First-principles data

delafossite PtCoO₂(0001)/rhombohedral Bi₂Se₃(0001) junction
functional: r2SCAN+rVV10
remark: this method failed a lab check: work of separation
work per unit area to separate the interface into two free surfaces: 2.43 J m-2

zircon-type YVO₄(100) covered by scheelite-type CaZnF₄(112)
functional: r2SCAN+rVV10 with HSE06 band edges
valence band offset of CaZnF₄ with respect to YVO₄: -2.12 eV
conduction band offset of CaZnF₄ with respect to YVO₄: 1.25 eV

δ-NbN(100)/monoclinic ScNbO₄(010) junction
functional: r2SCAN+rVV10
remark: this method failed a lab check: work of separation
work per unit area to separate the interface into two free surfaces: 1.47 J m-2

NiSi₃ on top of amorphous HfSiO₄
functional: r2SCAN meta-GGA
remark: a learned potential made the glass; this method failed a lab check: effective work function on HfO₂
Φm,eff: 4.31 eV

film of cubic TiN(100) on chalcopyrite MgGeP₂(101)
functional: r2SCAN+rVV10 with HSE06 band edges
remark: this method failed a lab check: a barrier's change between two metals on one substrate
electron injection barrier: 1.07 eV
hole injection barrier: 1.02 eV

I4/mmm In(101) on Pmn21 TaIrTe4(001)
functional: r2SCAN+rVV10
work per unit area to separate the interface into two free surfaces: 0.469 J m-2
minimum atom–atom distance between film and substrate: 3.13 angstrom
work function of In minus that of TaIrTe₄: -0.579 eV

film of cubic TiIr₃(110) on cubic Cu₃NbSe₄(110), lattice match 2
functional: r2SCAN+rVV10 with HSE06 band edges
remark: this method failed a lab check: a barrier's change between two metals on one substrate
electron injection barrier: 1.13 eV
hole injection barrier: 1.02 eV

bcc Li(110)/orthorhombic PtGe₂(110) junction
functional: r2SCAN+rVV10
work per unit area to separate the interface into two free surfaces: 2.03 J m-2
minimum atom–atom distance between film and substrate: 2.60 angstrom
work function of Li minus that of PtGe₂: -1.14 eV

antifluorite K₂S(111)/cubic Rb₂S(111) junction
functional: r2SCAN+rVV10
work per unit area to separate the interface into two free surfaces: 0.495 J m-2
minimum atom–atom distance between film and substrate: 3.20 angstrom
dipole potential step across the interface: 0.767 eV

I-42d CuInSe2(101) on P2/c ScTaO4(010)
functional: r2SCAN+rVV10
work per unit area to separate the interface into two free surfaces: 0.463 J m-2
minimum atom–atom distance between film and substrate: 2.31 angstrom
dipole potential step across the interface: 0.649 eV

tetragonal W₅Si₃(110)/cubic InP(110) junction
functional: r2SCAN+rVV10
remark: this method failed a lab check: work of separation
work per unit area to separate the interface into two free surfaces: 2.46 J m-2

cubic YZn(110)/CsCl-type TbZn(110) junction
functional: r2SCAN+rVV10
work per unit area to separate the interface into two free surfaces: 2.56 J m-2
minimum atom–atom distance between film and substrate: 3.09 angstrom
work function of YZn minus that of TbZn: 0.0597 eV

orthorhombic antiperovskite Sr₃SiO(010)/anti-Ruddlesden-Popper Ca₄P₂O(001) junction
functional: r2SCAN+rVV10
work per unit area to separate the interface into two free surfaces: 0.999 J m-2
minimum atom–atom distance between film and substrate: 2.15 angstrom
dipole potential step across the interface: -0.318 eV

Fm-3m Ag(111) on R-3m RbSmO2(10-14), fit 2
functional: r2SCAN+rVV10 with HSE06 band edges
remark: this method failed a lab check: a barrier's change between two metals on one substrate; 4f levels left out
electron injection barrier: 2.38 eV
hole injection barrier: 2.51 eV

film of fcc Ag(100) on rhombohedral Ba₂PCl(101̄4)
functional: r2SCAN+rVV10 with HSE06 band edges
remark: this method failed a lab check: a barrier's change between two metals on one substrate
electron injection barrier: 0.439 eV
hole injection barrier: 1.38 eV

Al0.8125Ga0.1875N/In0.0625Al0.9375N on AlN(0001)
functional: HSE06 + SOC
conduction band offset of In₀.₀₆₂₅Al₀.₉₃₇₅N with respect to Al₀.₈₁₂₅Ga₀.₁₈₇₅N: -0.0942 eV
theoretical energy gap of Al₀.₈₁₂₅Ga₀.₁₈₇₅N: 5.18 eV
theoretical energy gap of In₀.₀₆₂₅Al₀.₉₃₇₅N: 4.97 eV

α-CdP₂(110) covered by orthorhombic CsS(101), lattice match 3
functional: r2SCAN+rVV10 with HSE06 band edges
valence band offset of CsS with respect to CdP₂: -1.09 eV
conduction band offset of CsS with respect to CdP₂: -0.509 eV

P63/mmc Re(0001) on F-43m CdS(110), fit 3
functional: r2SCAN+rVV10 with HSE06 band edges
remark: this method failed a lab check: a barrier's change between two metals on one substrate
electron injection barrier: -0.116 eV
hole injection barrier: 2.23 eV

Pnma ZrPtGe(001) on P63/mmc Ti(0001)
functional: r2SCAN+rVV10
work per unit area to separate the interface into two free surfaces: 4.44 J m-2
minimum atom–atom distance between film and substrate: 2.47 angstrom
work function of ZrPtGe minus that of Ti: -0.195 eV

Fm-3m PbSe(100) on P63/mmc MoTe2(0001), fit 2
functional: r2SCAN+rVV10 with HSE06 band edges
valence band offset of PbSe with respect to MoTe₂: 0.487 eV
conduction band offset of PbSe with respect to MoTe₂: -0.411 eV

cubic SrTiO₃(100) covered by monoclinic NdS₂(100)
functional: r2SCAN+rVV10 with HSE06 band edges
remark: 4f levels left out
valence band offset of NdS₂ with respect to SrTiO₃: 0.819 eV
conduction band offset of NdS₂ with respect to SrTiO₃: -1.50 eV

Pnma BaI2(100) on P63mc MgTe(11-20)
functional: r2SCAN+rVV10 with HSE06 band edges
valence band offset of BaI₂ with respect to MgTe: -0.771 eV
conduction band offset of BaI₂ with respect to MgTe: 0.0131 eV

P63/mmc Pr(0001) on P63/mmc La(0001)
functional: r2SCAN+rVV10
work per unit area to separate the interface into two free surfaces: 1.72 J m-2
minimum atom–atom distance between film and substrate: 3.67 angstrom
work function of Pr minus that of La: -0.0204 eV

single-layer SnSe/TaN(110) interface
functional: r2SCAN+rVV10 with HSE06 band edges
remark: the sheet didn't stay whole; this method failed a lab check: a barrier's change between two contacts, against spectra
electron injection barrier: 0.724 eV
hole injection barrier: 0.821 eV

film of CsCl-type LiTl(100) on monoclinic ZrO₂(111̄)
functional: r2SCAN+rVV10 with HSE06 band edges
remark: this method failed a lab check: a barrier's change between two metals on one substrate
electron injection barrier: 0.593 eV
hole injection barrier: 4.61 eV

tetragonal ZnSnAs₂(110)/cubic InP(110) junction
functional: r2SCAN+rVV10
work per unit area to separate the interface into two free surfaces: 1.63 J m-2
minimum atom–atom distance between film and substrate: 2.34 angstrom
dipole potential step across the interface: 0.0456 eV

film of monoclinic CuAl(001) on rhombohedral NaYS₂(101̄4)
functional: r2SCAN+rVV10 with HSE06 band edges
remark: this method failed a lab check: a barrier's change between two metals on one substrate
electron injection barrier: 0.643 eV
hole injection barrier: 2.54 eV

P4/nmm LaSF(001) on Fd-3m Si(110), fit 2
functional: r2SCAN+rVV10
work per unit area to separate the interface into two free surfaces: 0.951 J m-2
minimum atom–atom distance between film and substrate: 2.22 angstrom
dipole potential step across the interface: -0.587 eV

Na(110) on Sr-ended SrHfO3(101) (orthorhombic perovskite structure)
functional: r2SCAN+rVV10
remark: this method failed a lab check: a work of adhesion's change between two substrates
reversible work per unit area to separate the interface into two free surfaces: 0.610 J m-2
W_adh (upper limit 2 × metal surface energy): 0.526 J m-2
Young–Dupré contact angle: 0 deg

tetragonal YPO₄(110) covered by tetragonal RbAgO(100), lattice match 2
functional: r2SCAN+rVV10 with HSE06 band edges
valence band offset of RbAgO with respect to YPO₄: 2.60 eV
conduction band offset of RbAgO with respect to YPO₄: -2.39 eV

Os(0001) on top of BaO-terminated BaTiO₃(001)
functional: r2SCAN+rVV10
remark: this method failed a lab check: a work of adhesion's change between two substrates
reversible work per unit area to separate the interface into two free surfaces: 0.690 J m-2
W_adh (upper limit 2 × metal surface energy): 0.694 J m-2
Young–Dupré contact angle: 144 deg

α-CdP₂(100) covered by orthorhombic Y₃TaO₇(010)
functional: r2SCAN+rVV10 with HSE06 band edges
valence band offset of Y₃TaO₇ with respect to CdP₂: -2.06 eV
conduction band offset of Y₃TaO₇ with respect to CdP₂: 0.893 eV